First-principles data

monoclinic Ta2W2CN [P2/m]
functional: revPBE
density of states within about 0.4 eV of the Fermi level: 0.463 states/eV per atom

1T-titanium diselenide
functional: rev-vdW-DF2
remark: doubtful
density of states within about 0.4 eV of the Fermi level: 0.317 states/eV per atom

Zr2CSe MAX phase
functional: r2SCAN meta-GGA
density of states within about 0.4 eV of the Fermi level: 0.231 states/eV per atom

tetragonal Cu2AgIn [P4/mmm]
functional: PBE+D4
density of states within about 0.4 eV of the Fermi level: 0.269 states/eV per atom